Calculations on a neutral carbon interstitial defect (C_i) in Y8Ge5Te (space group I-4, #82) (28 atoms/cell) with r2SCAN meta-GGA yield a density of states within about 0.4 eV of the Fermi level of 0.477 states/eV per atom. With DFT-LDA, we obtain for Pt2LuYLi2Ge2 (space group P-4m2, #115) a computed band gap of 0.3 eV. With GGA-PBEsol, we obtain for a neutral Sn vacancy (site 1 of 3) in Pb2Sn3HgS6 (space group P1) (36-atom cell, from the pure elements) a formation energy of 0.7 eV. Calculations on substitutional tin on the copper site (Sn_Cu) in chalcopyrite AlCuS2 (1 out of 10) with SevenNet-l3i5+D3(BJ) (machine-learned potential) yield a substitution energy of 1.7 eV. Calculations on a neutral F vacancy (site 3 of 5) in BaAgF5 (space group P-1) (28-atom cell) with r2SCAN+D3(BJ) yield a net spin moment of the cell of 1 μB. With GGA-PBEsol, we obtain for a (110) slab of Pd3PtW2 (slab thickness of about 9 Å, indexed in the ordered cell, Pd atoms nearest the surface replaced with Cu) a mean distance to the nearest neighbour of 2.592 Å, a height between the outermost atoms of 6.708 Å and a distance from a replaced site to the nearest atom of the rest of the film of 2.630 Å. Calculations on In3AuSr3Ge2 (space group P-62m, #189) with vdW-DF3-opt2 (remark: doubtful: it includes the strain energy of another functional's geometry) yield a formation energy of -0.6 eV/atom. Calculations on a neutral Ba vacancy in Ba2WAlO6 (space group I4/mmm) (30-atom cell) with HSE06 hybrid DFT yield a density of states within about 0.4 eV of the Fermi level of 0.286 states/eV per atom.